Computed values

Crystal	Case	Functional	Remark	Isotropic component of the tin-119 hyperfine tensor [MHz]	A_dip(¹¹⁹Sn) (A∥ = A_iso + 2A_dip) [MHz]
rutile stannic oxide	rhodium dopant on a tin site (RhSn), charge 0, spin 1/2, about D2h symmetry, nucleus: Sn with 6 O at 2.06 to 2.07 Å, 4.76 Å from the atom with the most spin, mean of 4 alike	r2SCAN on HSE06 geometries	the isotropic part lacks core polarization	1.92	-0.29